First-principles data

[r2SCAN] cubic AlGa₇As₈ in No. 216, Wᵢ, chemically ordered alloy: distance between W and its nearest neighbor Ga in the +2 charge state = 2.54 angstrom, distance between W and its nearest neighbor Ga in the +1 charge state = 2.53 angstrom, distance between W and its nearest neighbor Ga in the 0 charge state = 2.53 angstrom